## otherwise clean Si0.5Ge0.5(001)-2×1, strained to the lattice of Si (−2.0%), reaction GeCl3* → GeCl2* + Cl* (decomposition of an adsorbed fragment; the group's Cl moves to a surface Si atom that is two bonds from its site, and its Ge atom bonds to a surface Ge atom that is two bonds from its site) at the two atoms of one dimer (Si-GeCl3 and Si-Cl), 2.36 nm² cell
r²SCAN+rVV10 results
remark: one random arrangement of the alloy; the reference surface relaxed to a lower form; the surface rearranged as it relaxed
transition-state interatomic distance of the Cl–Si bond made in the reaction: 2.11 Å
TS distance between the two Ge atoms that become bonded: 3.89 Å
R(Ge-Cl) in the transition-state geometry, bond broken: 3.77 Å
lower bound on ν_imag at the transition state: 75 cm^-1